Simulation summary

[r2SCAN meta-GGA] SrNb8O14 [Pbam], (100) face, 3 O (out of 4 O) termination above O (out of 4 O), 4 Nb, SrO6, 4 Nb, 4 O and 4 O: surface energy γ = 1.4 J/m^2
[RPA+ on r2SCAN's orbitals] ZrO2, C migration by the interstitial mechanism, monoclinic, charge +4 (remark: this method missed its lab check): migration energy along the [0 0 1] direction = 0.79 eV
[r2SCAN+rVV10] ordered AgGaTe1.5S0.5 [C2], (11-1) face, GaTe termination above Te, from the bulk band edges: E_vac − E_CBM = 4.4 eV
[r2SCAN meta-GGA] ScAlO3 perovskite [Pnma], (001) surface, ending in 2 O over O: surface energy γ = 1.9 J/m^2
[r2SCAN meta-GGA] LaNi2Rh3 [P6/mmm], (10-11) face, a half layer of Ni termination above Rh: work function Φ = 4.2 eV
[r2SCAN+rVV10] BaLaAuTe3 [Cmcm], (010) face, Ba termination above 2 Te: outward displacement of the outermost Ba atoms relative to the slab centre = -0.63 Å
[HSE06 hybrid DFT] Cu2SiSe3 [Cc], (13-3) face, Cu2SiSe3 termination above Cu2SiSe3, from the bulk band edges: E_vac − E_CBM = 4.5 eV
[r2SCAN+rVV10 with HSE06 band edges] MoTe2 [P-6m2], tellurium-site vacancy, on the 2g position, fractional coordinates 0, 0, 0.4: ZPL energy for hole capture by the -1 charge state = 0.91 eV, relaxation energy for hole capture in charge state -1 = 0.10 eV, avg. phonon energy (h⁺ capture at q = -1) = 19 meV, lower limit on the Huang–Rhys factor for hole capture by a center of charge -1 = 5.2, classical hole capture barrier from the configuration coordinate diagram (initial charge -1) = 1.71 eV, emission maximum assuming radiative hole capture by a center of charge -1 = 0.82 eV
[r2SCAN with HSE06 band edges] antiperovskite Mg3BiN, bismuth-on-nitrogen antisite defect: E(+/0) - E_VBM = 0.23 eV, E_CBM - E(+/0) = 1.03 eV
[r2SCAN+U] TiGeVO6 [P42nm], (100) face, 3 O termination above TiGeV, from the bulk band edges: E_vac − E_CBM = 5.7 eV
[r2SCAN meta-GGA] Ti2Bi [I4/mmm], (103) surface, ending in half a plane of Ti over Ti and Bi: tensile surface stress τ averaged over in-plane directions = 0.6 N/m
[r2SCAN with HSE06 band edges] ZnTiF6 [R-3], hydrogen interstitial: emission FWHM at 300 K for hole capture in charge state 0 = 0.57 eV